[DFT-PBE] BaFeF4 in Cmc21: net moment = 0.0 μB per atom
[DFT-PBEsol] Ni2BeGaGe in P3m1: volume = 12 Å³ per atom
[HSE06+D3] TiGeBr6 in R3: calculated least direct gap = 1.91 eV, density = 4.42 g/cm³, energy above competing phases = 28 meV/atom
[r²SCAN+rVV10] Cs3GaTe3 in P-62m: energy of formation = -1.1 eV per atom